First-principles data

Task: estimate the GGA-PBEsol result for the barium calcium tin antimonide Ba3CaSn2Sb4 in C2, #5.
Answer: volume 33 A^3/atom

Task: estimate the r²SCAN result for PuH2 in Fm-3m (remark: not the ground state).
Answer: density of states within about 0.4 eV of the Fermi energy 1.024 states/eV per atom, DOS spin polarization near EF 82.95 % and largest on-site spin moment 4.580 Bohr magnetons

Task: estimate the r2SCAN+rVV10 result for GeSe4Sn3 in Cmc2_1, #36.
Answer: mass density 5.851 g/cm3, average nearest-neighbor distance ⟨dNN⟩ 2.655 angstrom, a 8.122 angstrom, cell parameter along the b axis 9.060 angstrom, length of lattice vector c 11.49 angstrom and average distance between Sn and its 3 nearest neighbours 2.774 angstrom

Q: What does MACE-MPA-0 (machine-learned potential) give for Al4As2PSb in I-42m, #121?
A: The stiffness matrix element C44 is 48.90 GPa, the Poisson's ratio (Hill) is 0.298, the empirical-model Hv is 5.419 GPa, the longitudinal wave speed cL in a polycrystal is 5.920 km/s, the aggregate shear-wave velocity VS is 3.174 km/s and the elastic-constant Debye temperature TD is 366.3 K.

Task: estimate the HISS+SOC result for a Cl4Cs2O2Ru(100) slab in I4/mmm, #139 (film thickness 14.5 Å).
Answer: theoretical energy gap 3.7 eV

Q: What does r²SCAN give for the Li_Ga defect in intermetallic Sc2ZnGa in P4/mmm, #123 (substitution level 1/8)?
A: The a is 4.720 angstrom, the length of lattice vector c is 3.341 angstrom, the mean dopant–neighbour distance over the 8 closest atoms is 2.911 angstrom and the relative change in mean atomic volume is 0.636 %.

Task: estimate the WC result for the Cd_Sr defect in Sr2SnO4 (strontium orthostannate) in P4_2/ncm, #138 (substitution level 1/8).
Answer: energy of substitution 4.3 eV

Q: What does MS-B86bl give for the Ge_In defect in intermetallic Ag3In in C2/m, #12 (substitution level 1/8)?
A: The density of states within about 0.4 eV of the Fermi energy is 0.305 states/eV per atom.